formula & space group & case & method & result \\
\hline
intermetallic Ni$_{3}$Ag$_{3}$Al$_{2}$ & Pmm2, orthorhombic & (001)-plane biaxial strain: -2% & PBE & lattice parameter a 4.257 Å; b lattice parameter 5.412 Å; lattice parameter c 4.853 Å; volumetric mass density 8.223 g/cm^3; ⟨d$_{NN}$⟩ 2.610 Å; minimum first-shell coordination distance d$_{min}$ of Ni 2.539 Å \\
RuCo2Si6 & P-3m1 & -3% uniaxial strain along [0001] & PBEsol & lattice parameter a 3.812 Å; lattice parameter c 9.365 Å; volumetric mass density 5.459 g/cm^3; ⟨d$_{NN}$⟩ 2.277 Å; minimum first-shell coordination distance d$_{min}$ of Ru 2.409 Å; largest Ru–ligand distance in the first coordination shell 2.466 Å \\